First-principles data

## Co6IrPd3 (No. 6)
RPBE results
remark: doubtful: it includes the strain energy of another functional's geometry
alloy formation enthalpy from the R-3m parent compounds Ir2Co3 and Pd2Co3: 13.46 meV atom⁻¹